Calculated properties

When Ag2BaS4V (I222, no. 23) is calculated with HSE, the maximum local spin moment is 1.066 μ_B.